Computed values

Ce$_2$ZnNiN (P4/mmm); HSE06; theoretical band gap: 0.00 eV
InGaMgSe$_4$ (R3m); PBEsol+D3; theoretical band gap: 0.15 eV
Ag$_2$Se$_3$ (Immm), same cell size and shape as Ag$_2$Te$_3$; rev-vdW-DF2; theoretical band gap: 0.00 eV
Hf$_3$Ta$_2$WN$_6$ (P3m1); SOGGA; theoretical band gap: 0.00 eV